{"compound": "pristine Al(111)", "system": "ordered monolayer of the carboxylic acid C3H6O2 (R-COOH → RCOO* + ½ H2, R = ethyl), 3.63 molecules per nm², 1 per cell", "method": "BEEF-vdW on rev-vdW-DF2 geometries", "remark": "not checked against measurements", "work function of the bare surface [eV]": 4.29}